Calculated properties

PBEsol ΔSCF on r²SCAN+rVV10 geometries predicts that a surface Zn atom (bonded to 3 O, and to C of the adsorbate; 0.3 Å above the adsorbate-free surface's top heavy atom) beside the adsorbed product of the step InMe3 → InMe2* + Me* on bare (10-10) facet of hexagonal wurtzite ZnO (coverage 0.75 per nm²) (remark: its lab check passed, but had no case like this; its calibration, in a metal, may not carry over; the product may have lower forms) has a Zn 2p3/2 binding energy (referenced to the vacuum level of the adsorbate-free surface, calibrated to one measured line) of 1025.81 eV.